DFT results

[HSE06 hybrid DFT] tetragonal PdAuSn intermetallic (No. 107), (110) surface, film thickness 15.0 Å: theoretical E_gap = 0.00 eV
[HISS] orthorhombic calcium tantalum nitride (Ca₃TaN₃) (No. 63), (001) surface, film thickness 12.7 Å: theoretical E_gap = 0.68 eV
[DFT (PBEsol)] Sc4C2SbP (Amm2): unit cell dimension a = 13.36 Å, b-axis lattice constant = 3.374 Å, c = 5.830 Å, theoretical density = 4.506 g/cc, mean NN distance = 2.431 Å, mean P–neighbor distance (6 nearest neighbors) = 2.676 Å
[HSE06 hybrid DFT] SrPtSb (P-6m2), (11-20) surface, 11.3 Å film: N(E) within ~0.2 eV of E_F = 0.347 states/eV per atom
[MEAM (force field)] MnNi3 (I4/mmm), (100) surface, 7.0 Å film (remark: not the ground state): surface energy = 1.90 J m⁻²
[SevenNet-0 (machine-learned potential)] monoclinic Au₄AgSn intermetallic (No. 12): atomic volume = 19.1 Å^3/atom
[r2SCAN meta-GGA] triclinic Co₄Pt₅Ni₄ intermetallic (No. 2), Ru at the Co position (Ru_Co), 1 out of 8: N(E) within ~0.4 eV of E_F = 0.865 states/eV per atom, spin polarization near the Fermi level = -52.80 %, net spin magnetic moment per cell = 25.32 μB, highest spin magnetic moment among all atomic sites = 2.113 μB
[DFT (PBEsol)] triclinic Ge₆SSe₄Te (No. 1), Bi at the Te position (Bi_Te), 1 out of 4: theoretical highest occupied to lowest unoccupied eigenvalue gap = 0.000 eV
[r2SCAN+rVV10] B20 CoSi (No. 198), W at the Co position (W_Co), 1 out of 16: energy of substitution = 2.48 eV
[r2SCAN meta-GGA] Zr₃AlC₂ MAX phase, Si at the C position (Si_C), 1 out of 16: energy of substitution = 2.84 eV
[r2SCAN meta-GGA] (110) monoclinic Hf₈C₂N₃ surface (No. 12), film thickness 11.0 Å: surface energy = 2.34 J m⁻²
[HSE06 hybrid DFT] tetragonal Hf₂Ni intermetallic (No. 140), (100) surface, film thickness 9.5 Å: theoretical E_gap = 0.00 eV; vs experiment: bulk Hf2Ni (C16, I4/mcm): band gap = 0 eV (a metal, no gap)